First-principles data

[DFT (PBEsol)] NaLiB2F8 (space group Amm2), +1% biaxial strain in the (010) plane: maximum distance from B to its first-shell neighbors = 1.418 angstrom
[DFT (PBE)] monoclinic Ni4B3, (100) plane strained biaxially by -1.5%: maximum distance from B to its first-shell neighbors = 2.148 angstrom, strain perpendicular to the (100) plane = 1.143 %